Calculated properties

Within r2SCAN meta-GGA, cubic Ta3Ga2N (P4132) is found to have a density of 13.60 g/cm³, an energy above competing phases of 52 meV/atom, a cohesive energy of 6.34 eV/atom and a states at Fermi level of 0.26 per eV per atom.
Within r2SCAN+rVV10, monoclinic RbAuBi2 (P2/m) is found to have a density of 8.41 g/cm³, a cohesive energy of 2.70 eV/atom and a states at Fermi level of 0.22 per eV per atom.
trigonal FeSn2(CN)6 (P-3) was studied in r2SCAN+rVV10, where its volume equals 15.3 Å³ per atom.
orthorhombic CdBeTe2 (Pna21) was studied in HSE06 hybrid DFT, where its computed least direct gap equals 2.73 eV.